Relaxed structures from a DFT study of In at the coincidence interface of Mo(110) with O-terminated α-quartz SiO2(0001)

They can include metastable forms and reference structures, such as a clean host or a free molecule. Learned potentials proposed many of the starting structures, and made any amorphous part.

A periodic cell (InMo100O72Si30), relaxed in r2SCAN with the first 35 atoms held:
203
Lattice="-5.4572 7.7176 0 -11.8239 -5.1451 0 0.0711 -0.8247 23.7967" pbc="T T T"
Mo -11.497 -1.322 0.016
Mo -6.066 6.372 0.036
Mo -10.755 -3.882 0.142
Mo -14.227 -1.244 0.085
Mo -3.311 -1.147 0.101
Mo -9.755 1.146 0.109
Mo -10.728 4.047 0.104
Mo -8.928 -1.288 0.152
Mo -15.163 1.236 0.177
Mo -4.249 1.394 0.173
Mo -5.194 3.97 0.153
Si -12.531 -2.792 21.05
Si -7.523 -2.19 21.165
Si -2.848 -1.933 21.163
Si -14.877 1.474 21.179
Si -10.098 1.715 21.177
Si -5.642 1.717 21.191
O -11.284 -2.181 21.86
O -13.486 1.748 22.001
O -7.02 1.66 22.048
O -8.462 -3.113 22.134
O -4.182 -2.129 22.053
O -1.855 1.932 22.136
O -6.837 -1.115 22.19
O -10.925 0.724 22.181
O -9.459 2.805 22.216
O -1.784 -1.354 22.317
O -4.506 1.902 22.337
O -16.039 1.476 22.351
Mo -13.236 3.101 23.634
Mo -7.103 0.399 23.694
Mo -1.542 0.508 23.728
Mo -12.432 0.595 23.664
Mo -7.851 2.904 23.659
Mo -5.852 -2.061 23.792
Mo -11.601 2.611 2.142
Mo -11.592 -5.114 2.209
Mo -9.739 -2.573 2.227
Mo -7.033 -2.52 2.245
Mo -13.333 0.006 2.233
Mo -10.682 0.038 2.24
Mo -7.907 -0.013 2.247
Mo -5.216 0.031 2.2
Mo -14.261 2.58 2.202
Mo -8.809 2.585 2.152
Mo -6.133 2.609 2.198
Mo -3.348 2.588 2.223
Mo -9.728 5.152 2.212
Mo -7.029 5.174 2.205
Mo -12.479 -2.551 2.257
Mo -2.436 0.02 2.281
Mo -4.263 5.169 2.264
Mo -6.113 -1.289 4.439
Mo -9.772 1.306 4.439
Mo -7.032 1.302 4.436
Mo -10.652 3.862 4.431
Mo -7.943 3.863 4.432
Mo -10.654 -3.852 4.478
Mo -14.293 -1.265 4.484
Mo -11.566 -1.294 4.488
Mo -8.861 -1.255 4.455
Mo -3.39 -1.275 4.452
Mo -15.206 1.301 4.465
Mo -12.474 1.301 4.465
Mo -4.296 1.297 4.462
Mo -1.563 1.299 4.461
Mo -13.386 3.865 4.457
Mo -5.208 3.861 4.457
Mo -6.105 6.43 4.48
Mo -11.574 -5.134 6.688
Mo -12.494 -2.569 6.701
Mo -9.762 -2.579 6.701
Mo -7.048 -2.582 6.661
Mo -13.408 -0.01 6.705
Mo -10.691 0.004 6.701
Mo -7.961 -0.007 6.661
Mo -5.228 0.007 6.652
Mo -2.47 0.008 6.678
Mo -14.311 2.568 6.696
Mo -11.6 2.573 6.688
Mo -8.866 2.58 6.662
Mo -6.135 2.583 6.657
Mo -3.393 2.572 6.68
Mo -9.771 5.138 6.663
Mo -7.03 5.144 6.671
Mo -4.291 5.145 6.708
Mo -4.305 1.254 8.84
Mo -10.633 -3.805 8.904
Mo -14.32 -1.315 8.933
Mo -6.15 -1.316 8.869
Mo -3.455 -1.324 8.864
Mo -8.911 -1.248 8.902
Mo -12.515 1.273 8.897
Mo -9.78 1.286 8.92
Mo -7.07 1.308 8.872
Mo -10.676 3.839 8.934
Mo -5.21 3.847 8.921
Mo -7.98 3.867 8.917
Mo -6.132 6.402 8.88
Mo -11.606 -1.295 9.037
Mo -15.25 1.293 8.967
Mo -1.6 1.275 8.951
Mo -13.419 3.845 8.967
Mo -5.325 0.017 10.936
Mo -7.065 5.244 10.942
Mo -2.668 -0.184 11.003
Mo -7.939 -0.014 10.952
Mo -11.58 2.433 10.95
Mo -6.019 2.401 11.024
In -11.696 -4.962 11.101
Mo -7.148 -2.406 11.078
Mo -13.463 0.051 11.076
Mo -4.31 5.024 11.106
Mo -10.85 -0.05 11.223
Mo -3.538 2.526 11.171
Mo -9.58 -2.539 11.299
Mo -14.207 2.615 11.256
Mo -8.828 2.775 11.274
Mo -9.826 4.931 11.297
O -14.68 -1.058 12.533
O -4.178 -0.847 12.506
O -8.915 0.838 12.578
O -5.8 5.119 12.649
O -2.905 1.292 12.705
O -7.187 2.908 12.695
O -9.756 -3.943 12.815
O -5.922 -2.833 12.782
O -12.681 2.658 12.75
O -10.184 -1.32 12.866
O -12.458 -0.043 12.873
O -12.169 -4.884 13.082
Si -6.436 4.008 13.644
Si -9.295 -0.258 13.738
Si -3.64 0.203 13.662
Si -13.549 -0.864 13.754
Si -11.934 3.691 13.756
Si -10.839 -4.599 13.893
O -12.949 -2.238 14.311
O -15.511 1.791 14.368
O -8.008 -0.926 14.454
O -4.878 0.717 14.548
O -10.716 2.971 14.55
O -5.257 3.275 14.46
O -2.613 -0.53 14.646
O -7.47 4.632 14.697
O -7.517 -3.463 14.859
O -10.181 0.422 14.891
O -14.166 -0.203 15.089
O -11.215 -3.837 15.289
Si -5.309 1.99 15.435
Si -7.771 -2.052 15.602
Si -8.019 5.867 15.563
Si -12.366 -2.782 15.713
Si -15.127 0.957 15.673
Si -10.473 1.809 15.654
O -6.782 1.729 16.014
O -4.027 -2.282 16.055
O -4.63 5.515 16.39
O -9.054 -2.146 16.547
O -6.507 -1.695 16.521
O -11.775 1.591 16.55
O -11.634 -1.661 16.629
O -1.746 1.803 16.648
O -9.248 2.19 16.625
O -4.32 2.275 16.649
O -14.347 1.846 16.773
O -7.108 6.205 16.842
Si -5.087 -1.95 17.216
Si -7.795 1.914 17.253
Si -10.302 -1.863 17.519
Si -2.993 2.339 17.537
Si -5.65 6.078 17.512
Si -12.966 1.808 17.596
O -11.5 -5.371 18.047
O -4.669 -0.58 17.951
O -14.653 -1.284 18.055
O -7.738 0.581 18.171
O -7.406 3.184 18.166
O -10.54 4.547 18.279
O -10.074 -0.512 18.378
O -12.766 3.213 18.376
O -10.422 -3.086 18.55
O -12.982 0.615 18.681
O -3.22 1.411 18.837
O -5.761 5.111 18.793
Si -10.933 -4.441 19.226
Si -8.742 -0.143 19.218
Si -13.878 -0.575 19.284
Si -4.058 0.106 19.267
Si -11.501 3.695 19.264
Si -6.658 3.923 19.387
O -8.175 -1.504 19.861
O -10.82 2.385 19.902
O -12.972 -1.693 19.97
O -3 -0.855 19.993
O -15.178 2.596 20.058
O -5.645 2.959 20.171
O -12.134 -4.146 20.26
O -5.278 0.427 20.287
O -14.863 0.043 20.415
O -6.391 -3.131 20.539
O -8.968 0.828 20.464
O -7.745 4.444 20.467

A periodic cell (InMo100O72Si30), relaxed in r2SCAN with the first 35 atoms held:
203
Lattice="-5.4572 7.7176 0 -11.8239 -5.1451 0 0.0711 -0.8247 23.7967" pbc="T T T"
Mo -11.497 -1.322 0.016
Mo -6.066 6.372 0.036
Mo -10.755 -3.882 0.142
Mo -14.227 -1.244 0.085
Mo -3.311 -1.147 0.101
Mo -9.755 1.146 0.109
Mo -10.728 4.047 0.104
Mo -8.928 -1.288 0.152
Mo -15.163 1.236 0.177
Mo -4.249 1.394 0.173
Mo -5.194 3.97 0.153
Si -12.531 -2.792 21.05
Si -7.523 -2.19 21.165
Si -2.848 -1.933 21.163
Si -14.877 1.474 21.179
Si -10.098 1.715 21.177
Si -5.642 1.717 21.191
O -11.284 -2.181 21.86
O -13.486 1.748 22.001
O -7.02 1.66 22.048
O -8.462 -3.113 22.134
O -4.182 -2.129 22.053
O -1.855 1.932 22.136
O -6.837 -1.115 22.19
O -10.925 0.724 22.181
O -9.459 2.805 22.216
O -1.784 -1.354 22.317
O -4.506 1.902 22.337
O -16.039 1.476 22.351
Mo -13.236 3.101 23.634
Mo -7.103 0.399 23.694
Mo -1.542 0.508 23.728
Mo -12.432 0.595 23.664
Mo -7.851 2.904 23.659
Mo -5.852 -2.061 23.792
Mo -11.587 2.624 2.14
Mo -11.583 -5.103 2.21
Mo -9.725 -2.566 2.228
Mo -13.322 0.016 2.229
Mo -10.663 0.048 2.246
Mo -7.888 -0.005 2.246
Mo -5.2 0.04 2.211
Mo -14.245 2.589 2.197
Mo -8.791 2.594 2.156
Mo -6.119 2.619 2.207
Mo -3.339 2.595 2.228
Mo -9.712 5.158 2.215
Mo -7.017 5.185 2.212
Mo -12.469 -2.539 2.252
Mo -7.017 -2.509 2.254
Mo -2.427 0.03 2.284
Mo -4.252 5.178 2.264
Mo -6.079 -1.269 4.448
Mo -9.744 1.321 4.432
Mo -10.614 3.881 4.443
Mo -10.625 -3.828 4.459
Mo -11.546 -1.277 4.478
Mo -3.363 -1.253 4.466
Mo -14.268 -1.247 4.479
Mo -8.831 -1.239 4.464
Mo -15.188 1.325 4.46
Mo -12.445 1.323 4.461
Mo -7.006 1.318 4.457
Mo -4.272 1.314 4.472
Mo -1.542 1.314 4.474
Mo -13.354 3.886 4.452
Mo -7.91 3.885 4.454
Mo -5.182 3.878 4.465
Mo -6.083 6.448 4.48
Mo -11.55 -5.103 6.696
Mo -12.449 -2.537 6.692
Mo -9.73 -2.548 6.693
Mo -6.994 -2.543 6.669
Mo -13.363 0.019 6.678
Mo -10.638 0.04 6.697
Mo -7.908 0.024 6.666
Mo -5.166 0.029 6.693
Mo -2.441 0.032 6.694
Mo -14.28 2.607 6.677
Mo -11.55 2.604 6.684
Mo -8.818 2.613 6.687
Mo -6.079 2.604 6.675
Mo -3.36 2.607 6.703
Mo -9.728 5.174 6.684
Mo -6.99 5.178 6.689
Mo -4.264 5.168 6.696
Mo -10.619 -3.801 8.919
Mo -14.28 -1.256 8.927
Mo -6.079 -1.277 8.904
Mo -8.851 -1.235 8.902
Mo -15.175 1.316 8.885
Mo -12.463 1.323 8.874
Mo -9.729 1.304 8.922
Mo -7.01 1.323 8.891
Mo -4.222 1.286 8.88
Mo -7.942 3.848 8.887
Mo -13.381 3.881 8.938
Mo -6.078 6.493 8.869
Mo -11.573 -1.246 9.023
Mo -3.322 -1.25 8.962
Mo -1.532 1.359 9.026
Mo -10.63 3.89 8.953
Mo -5.175 3.903 8.968
Mo -11.549 2.491 10.945
Mo -11.449 -5.113 10.984
Mo -7.889 -0.004 10.961
Mo -5.2 0.051 10.959
Mo -5.972 2.396 11.032
Mo -7.144 -2.394 11.098
Mo -13.431 0.106 11.051
Mo -14.245 2.613 11.144
Mo -4.23 5.241 11.111
In -7.149 5.261 11.112
Mo -9.603 -2.465 11.226
Mo -10.78 -0.001 11.199
Mo -2.308 0.282 11.178
Mo -3.458 2.558 11.207
Mo -8.868 2.709 11.246
Mo -9.913 4.934 11.314
O -10.213 -4.082 12.528
O -14.683 -0.955 12.497
O -4.157 -0.824 12.516
O -8.894 0.833 12.596
O -12.745 2.75 12.693
O -7.165 2.927 12.669
O -5.943 -2.767 12.845
O -0.653 0.121 12.773
O -5.684 5.084 12.751
O -10.171 -1.343 12.875
O -12.433 0.045 12.852
O -3.018 1.404 12.906
Si -11.205 -4.706 13.736
Si -13.558 -0.731 13.72
Si -9.298 -0.267 13.744
Si -3.698 0.175 13.728
Si -11.977 3.716 13.747
Si -6.386 3.962 13.677
O -12.995 -2.112 14.276
O -15.763 1.791 14.279
O -8.011 -0.918 14.476
O -10.782 2.954 14.536
O -5.255 3.157 14.491
O -2.61 -0.581 14.64
O -4.913 0.596 14.704
O -7.44 4.584 14.725
O -7.59 -3.475 14.841
O -10.202 0.41 14.888
O -14.197 -0.039 15.021
O -11.572 -3.96 15.122
Si -5.407 1.908 15.499
Si -7.81 -2.068 15.605
Si -15.23 1.052 15.607
Si -10.545 1.793 15.641
Si -8.038 5.817 15.562
Si -12.536 -2.778 15.663
O -4.061 -2.312 16.033
O -6.929 1.704 15.968
O -4.668 5.536 16.372
O -9.126 -2.167 16.504
O -6.551 -1.76 16.548
O -11.88 1.553 16.485
O -1.98 1.858 16.526
O -11.704 -1.79 16.633
O -14.435 1.964 16.685
O -9.362 2.186 16.663
O -4.552 2.25 16.806
O -7.158 6.176 16.86
Si -5.109 -1.991 17.212
Si -7.891 1.895 17.248
Si -10.352 -1.914 17.51
Si -13.06 1.826 17.534
Si -5.694 6.06 17.511
Si -3.139 2.337 17.555
O -4.699 -0.624 17.958
O -11.562 -5.383 18.054
O -14.752 -1.304 18.088
O -7.813 0.541 18.135
O -7.461 3.145 18.174
O -12.79 3.2 18.348
O -10.544 4.499 18.266
O -10.135 -0.562 18.374
O -10.417 -3.132 18.543
O -13.105 0.613 18.596
O -3.223 1.369 18.836
O -5.779 5.068 18.769
Si -10.956 -4.469 19.227
Si -8.797 -0.173 19.207
Si -11.527 3.67 19.249
Si -13.922 -0.593 19.28
Si -4.08 0.075 19.266
Si -6.688 3.893 19.377
O -12.975 -1.697 19.949
O -8.213 -1.514 19.872
O -10.865 2.365 19.915
O -3.006 -0.873 19.983
O -15.19 2.566 20.035
O -5.657 2.941 20.153
O -12.139 -4.154 20.272
O -5.287 0.416 20.293
O -14.864 0.027 20.445
O -8.986 0.83 20.436
O -6.405 -3.125 20.507
O -7.748 4.438 20.47

A periodic cell (InMo100O72Si30), relaxed in r2SCAN with the first 35 atoms held:
203
Lattice="-5.4572 7.7176 0 -11.8239 -5.1451 0 0.0711 -0.8247 23.7967" pbc="T T T"
Mo -11.497 -1.322 0.016
Mo -6.066 6.372 0.036
Mo -10.755 -3.882 0.142
Mo -14.227 -1.244 0.085
Mo -3.311 -1.147 0.101
Mo -9.755 1.146 0.109
Mo -10.728 4.047 0.104
Mo -8.928 -1.288 0.152
Mo -15.163 1.236 0.177
Mo -4.249 1.394 0.173
Mo -5.194 3.97 0.153
Si -12.531 -2.792 21.05
Si -7.523 -2.19 21.165
Si -2.848 -1.933 21.163
Si -14.877 1.474 21.179
Si -10.098 1.715 21.177
Si -5.642 1.717 21.191
O -11.284 -2.181 21.86
O -13.486 1.748 22.001
O -7.02 1.66 22.048
O -8.462 -3.113 22.134
O -4.182 -2.129 22.053
O -1.855 1.932 22.136
O -6.837 -1.115 22.19
O -10.925 0.724 22.181
O -9.459 2.805 22.216
O -1.784 -1.354 22.317
O -4.506 1.902 22.337
O -16.039 1.476 22.351
Mo -13.236 3.101 23.634
Mo -7.103 0.399 23.694
Mo -1.542 0.508 23.728
Mo -12.432 0.595 23.664
Mo -7.851 2.904 23.659
Mo -5.852 -2.061 23.792
Mo -11.586 2.619 2.147
Mo -11.582 -5.102 2.212
Mo -9.723 -2.566 2.225
Mo -7.018 -2.51 2.249
Mo -13.323 0.014 2.227
Mo -10.664 0.044 2.244
Mo -5.202 0.038 2.208
Mo -14.248 2.587 2.195
Mo -8.793 2.595 2.153
Mo -6.119 2.618 2.203
Mo -3.335 2.594 2.227
Mo -9.715 5.157 2.213
Mo -7.019 5.185 2.208
Mo -12.468 -2.542 2.255
Mo -7.892 -0.003 2.25
Mo -2.428 0.028 2.277
Mo -4.253 5.175 2.261
Mo -6.079 -1.273 4.448
Mo -9.742 1.317 4.446
Mo -10.622 3.879 4.435
Mo -7.919 3.879 4.448
Mo -10.626 -3.841 4.466
Mo -11.542 -1.277 4.471
Mo -3.366 -1.252 4.463
Mo -14.27 -1.25 4.475
Mo -8.827 -1.249 4.462
Mo -15.177 1.315 4.461
Mo -12.449 1.32 4.451
Mo -7.008 1.31 4.452
Mo -4.27 1.315 4.471
Mo -1.545 1.319 4.464
Mo -13.362 3.889 4.458
Mo -5.185 3.875 4.458
Mo -6.089 6.447 4.472
Mo -11.542 -5.103 6.674
Mo -6.99 -2.555 6.669
Mo -12.453 -2.548 6.675
Mo -9.728 -2.533 6.717
Mo -13.348 0.012 6.689
Mo -10.633 0.044 6.67
Mo -7.897 0.021 6.669
Mo -5.179 0.032 6.682
Mo -2.435 0.028 6.699
Mo -14.269 2.593 6.662
Mo -11.548 2.608 6.679
Mo -8.817 2.611 6.68
Mo -6.093 2.609 6.678
Mo -3.366 2.601 6.686
Mo -9.726 5.17 6.685
Mo -6.991 5.175 6.683
Mo -4.272 5.179 6.678
Mo -10.559 -3.904 8.904
Mo -14.378 -1.253 8.919
Mo -6.073 -1.276 8.908
Mo -3.356 -1.251 8.92
Mo -8.792 -1.242 8.903
Mo -15.182 1.319 8.881
Mo -9.721 1.309 8.912
Mo -4.226 1.28 8.891
Mo -12.478 1.353 8.876
Mo -7.004 1.351 8.895
Mo -13.352 3.878 8.945
Mo -10.609 3.882 8.941
Mo -7.928 3.895 8.949
Mo -5.174 3.908 8.936
Mo -6.086 6.46 8.872
Mo -1.524 1.341 9.003
In -11.611 -1.362 9.227
Mo -6.992 5.327 10.941
Mo -11.481 -5.125 11.024
Mo -7.864 0.011 10.979
Mo -5.193 0.046 10.953
Mo -5.961 2.447 11.046
Mo -11.521 2.507 10.978
Mo -7.117 -2.383 11.135
Mo -13.421 0.127 11.064
Mo -4.279 5.228 11.142
Mo -2.267 0.095 11.172
Mo -14.216 2.58 11.178
Mo -3.516 2.552 11.214
Mo -9.52 -2.473 11.26
Mo -10.627 0.275 11.277
Mo -8.774 2.784 11.312
Mo -9.749 4.961 11.289
O -10.202 -4.128 12.517
O -14.703 -0.963 12.51
O -4.1 -0.828 12.502
O -8.932 0.783 12.63
O -12.729 2.751 12.721
O -7.183 2.862 12.725
O -5.799 5.077 12.681
O -5.869 -2.804 12.818
O -0.641 0.121 12.832
O -2.955 1.383 12.835
O -10.124 -1.425 12.929
O -12.439 0.015 12.867
Si -13.573 -0.752 13.728
Si -3.673 0.207 13.701
Si -6.455 3.98 13.669
Si -11.176 -4.709 13.762
Si -9.292 -0.332 13.792
Si -11.919 3.709 13.751
O -13.03 -2.141 14.295
O -15.762 1.768 14.302
O -7.971 -0.917 14.519
O -10.73 2.917 14.522
O -5.286 3.251 14.506
O -4.923 0.679 14.603
O -2.634 -0.522 14.687
O -7.507 4.626 14.695
O -7.505 -3.469 14.864
O -10.194 0.365 14.929
O -14.196 -0.059 15.041
O -11.51 -3.93 15.136
Si -5.39 1.958 15.467
Si -7.78 -2.08 15.635
Si -15.221 1.035 15.629
Si -10.521 1.769 15.648
Si -8.062 5.85 15.572
Si -12.507 -2.773 15.674
O -4.082 -2.291 16.042
O -6.894 1.722 15.976
O -4.66 5.528 16.4
O -9.117 -2.213 16.5
O -11.864 1.567 16.489
O -11.68 -1.759 16.622
O -6.56 -1.749 16.618
O -1.91 1.836 16.579
O -14.423 1.959 16.694
O -9.338 2.172 16.666
O -4.484 2.248 16.749
O -7.156 6.166 16.86
Si -5.105 -1.982 17.244
Si -7.863 1.902 17.251
Si -10.335 -1.911 17.503
Si -13.045 1.83 17.538
Si -5.694 6.066 17.522
Si -3.104 2.337 17.554
O -11.563 -5.371 18.05
O -4.68 -0.61 17.968
O -14.732 -1.298 18.079
O -7.775 0.559 18.153
O -7.446 3.165 18.166
O -12.778 3.209 18.346
O -10.52 4.506 18.293
O -10.098 -0.552 18.35
O -10.427 -3.117 18.552
O -13.087 0.619 18.603
O -3.232 1.392 18.849
O -5.781 5.09 18.793
Si -10.957 -4.462 19.228
Si -8.774 -0.164 19.205
Si -13.912 -0.587 19.279
Si -4.07 0.088 19.279
Si -11.519 3.671 19.257
Si -6.685 3.902 19.382
O -8.2 -1.512 19.867
O -10.864 2.361 19.915
O -12.971 -1.695 19.951
O -2.995 -0.863 19.99
O -15.191 2.569 20.036
O -5.658 2.941 20.152
O -12.141 -4.155 20.273
O -5.284 0.413 20.301
O -14.861 0.03 20.439
O -8.985 0.828 20.438
O -6.404 -3.132 20.519
O -7.754 4.435 20.471

A periodic cell (InMo100O72Si30), relaxed in r2SCAN with the first 35 atoms held:
203
Lattice="-5.4572 7.7176 0 -11.8239 -5.1451 0 0.0711 -0.8247 23.7967" pbc="T T T"
Mo -11.497 -1.322 0.016
Mo -6.066 6.372 0.036
Mo -10.755 -3.882 0.142
Mo -14.227 -1.244 0.085
Mo -3.311 -1.147 0.101
Mo -9.755 1.146 0.109
Mo -10.728 4.047 0.104
Mo -8.928 -1.288 0.152
Mo -15.163 1.236 0.177
Mo -4.249 1.394 0.173
Mo -5.194 3.97 0.153
Si -12.531 -2.792 21.05
Si -7.523 -2.19 21.165
Si -2.848 -1.933 21.163
Si -14.877 1.474 21.179
Si -10.098 1.715 21.177
Si -5.642 1.717 21.191
O -11.284 -2.181 21.86
O -13.486 1.748 22.001
O -7.02 1.66 22.048
O -8.462 -3.113 22.134
O -4.182 -2.129 22.053
O -1.855 1.932 22.136
O -6.837 -1.115 22.19
O -10.925 0.724 22.181
O -9.459 2.805 22.216
O -1.784 -1.354 22.317
O -4.506 1.902 22.337
O -16.039 1.476 22.351
Mo -13.236 3.101 23.634
Mo -7.103 0.399 23.694
Mo -1.542 0.508 23.728
Mo -12.432 0.595 23.664
Mo -7.851 2.904 23.659
Mo -5.852 -2.061 23.792
Mo -11.589 2.616 2.142
Mo -11.584 -5.108 2.212
Mo -9.727 -2.57 2.225
Mo -12.471 -2.545 2.25
Mo -7.026 -2.515 2.248
Mo -13.326 0.01 2.229
Mo -10.67 0.039 2.244
Mo -7.893 -0.009 2.247
Mo -5.207 0.033 2.205
Mo -14.252 2.583 2.199
Mo -8.798 2.587 2.151
Mo -6.122 2.614 2.204
Mo -3.34 2.589 2.226
Mo -9.718 5.156 2.213
Mo -7.023 5.179 2.205
Mo -2.429 0.026 2.281
Mo -4.256 5.171 2.263
Mo -6.087 -1.283 4.447
Mo -9.749 1.313 4.433
Mo -7.016 1.308 4.447
Mo -10.634 3.867 4.424
Mo -7.924 3.876 4.444
Mo -10.64 -3.842 4.472
Mo -14.271 -1.262 4.482
Mo -11.548 -1.282 4.476
Mo -8.842 -1.254 4.461
Mo -3.374 -1.262 4.46
Mo -15.187 1.308 4.463
Mo -12.46 1.311 4.457
Mo -4.278 1.305 4.467
Mo -1.547 1.303 4.471
Mo -13.363 3.875 4.451
Mo -5.188 3.87 4.455
Mo -6.089 6.437 4.474
Mo -11.543 -5.131 6.684
Mo -12.461 -2.56 6.709
Mo -9.742 -2.567 6.701
Mo -7.007 -2.564 6.658
Mo -13.372 0.002 6.687
Mo -10.662 0.016 6.694
Mo -7.927 0.003 6.661
Mo -5.187 0.025 6.676
Mo -2.444 0.02 6.685
Mo -14.294 2.589 6.685
Mo -11.558 2.586 6.682
Mo -8.844 2.596 6.673
Mo -6.102 2.588 6.661
Mo -3.377 2.591 6.682
Mo -9.735 5.158 6.676
Mo -7.002 5.162 6.674
Mo -4.273 5.156 6.698
Mo -6.099 -1.308 8.88
Mo -3.377 -1.333 8.899
Mo -8.867 -1.239 8.889
Mo -15.188 1.289 8.897
Mo -12.47 1.309 8.898
Mo -9.743 1.291 8.92
Mo -7.044 1.333 8.865
Mo -4.256 1.261 8.891
Mo -1.512 1.339 8.862
Mo -13.384 3.854 8.934
Mo -10.633 3.859 8.939
Mo -7.954 3.855 8.914
Mo -5.186 3.89 8.904
Mo -6.106 6.451 8.909
Mo -10.623 -3.831 8.965
Mo -14.298 -1.281 8.954
Mo -11.558 -1.262 9.037
Mo -7.111 -2.48 11.014
Mo -7.831 0.026 10.98
Mo -5.357 0.003 10.973
Mo -11.521 2.476 11.031
Mo -6.024 2.516 10.978
Mo -7.012 5.111 11.034
Mo -11.383 -5.159 11.081
Mo -13.461 0.071 11.051
Mo -9.536 -2.461 11.23
Mo -10.852 -0.058 11.235
In -2.342 0.051 11.163
Mo -8.961 2.502 11.191
Mo -14.249 2.566 11.172
Mo -3.64 2.568 11.239
Mo -9.642 5.229 11.2
Mo -4.318 5.176 11.166
O -14.719 -0.974 12.53
O -7.281 3.302 12.473
O -10.064 -4.018 12.569
O -11.359 4.562 12.573
O -4.501 -0.899 12.659
O -8.633 0.922 12.709
O -12.401 -0.149 12.81
O -12.794 2.503 12.792
O -5.71 5.231 12.809
O -10.036 -1.259 12.865
O -0.492 0.231 12.882
O -3.151 1.325 12.886
Si -13.568 -0.816 13.723
Si -3.809 0.117 13.738
Si -11.995 3.568 13.716
Si -6.42 4.062 13.663
Si -11.04 -4.62 13.806
Si -9.162 -0.208 13.761
O -13.051 -2.205 14.308
O -15.608 1.86 14.319
O -5.346 3.07 14.327
O -7.908 -0.901 14.51
O -2.651 -0.648 14.559
O -10.771 2.925 14.562
O -7.555 -3.458 14.76
O -4.922 0.562 14.815
O -7.418 4.556 14.814
O -10.114 0.414 14.901
O -14.153 -0.069 15.024
O -11.427 -3.891 15.199
Si -5.412 1.936 15.479
Si -7.777 -2.093 15.598
Si -15.166 1.038 15.622
Si -8.038 5.829 15.576
Si -12.5 -2.786 15.701
Si -10.511 1.77 15.668
O -6.914 1.748 16.001
O -4.047 -2.317 16.068
O -4.657 5.552 16.33
O -9.124 -2.194 16.456
O -11.849 1.498 16.497
O -6.551 -1.842 16.597
O -11.698 -1.738 16.637
O -1.913 1.819 16.595
O -14.391 1.913 16.739
O -9.355 2.195 16.706
O -4.488 2.39 16.704
O -7.136 6.247 16.84
Si -5.095 -1.999 17.243
Si -7.878 1.913 17.277
Si -10.328 -1.906 17.484
Si -3.118 2.367 17.538
Si -5.671 6.078 17.486
Si -13.006 1.804 17.564
O -11.517 -5.383 18.049
O -4.713 -0.606 17.954
O -14.704 -1.275 18.07
O -7.773 0.559 18.159
O -7.46 3.168 18.194
O -10.088 -0.555 18.341
O -12.737 3.207 18.325
O -10.489 4.519 18.325
O -10.403 -3.119 18.528
O -13.045 0.624 18.66
O -5.765 5.073 18.736
O -3.289 1.406 18.818
Si -10.935 -4.455 19.221
Si -8.773 -0.169 19.207
Si -13.904 -0.582 19.29
Si -4.093 0.086 19.266
Si -11.501 3.676 19.262
Si -6.665 3.91 19.379
O -8.196 -1.517 19.864
O -10.854 2.36 19.913
O -12.98 -1.698 19.959
O -3.015 -0.858 19.987
O -15.176 2.583 20.045
O -5.644 2.95 20.158
O -12.131 -4.144 20.255
O -5.3 0.413 20.297
O -14.872 0.032 20.435
O -8.989 0.818 20.443
O -6.407 -3.14 20.526
O -7.725 4.453 20.471
